Computed values

GeTc₂O₆ (P3̄1m, No. 162) | r2SCAN | net moment: 0.00 μB/atom